Calculated properties

When AgCu₂Sn (I4̄m2, #119) is calculated with PET-OMat-S (machine-learned potential), the elastic tensor component C11 is 96.55 GPa, the elastic tensor component C12 is 105.6 GPa, the elastic tensor component C13 is 73.05 GPa, the elastic tensor component C33 is 126.2 GPa and the elastic tensor component C44 is 22.99 GPa.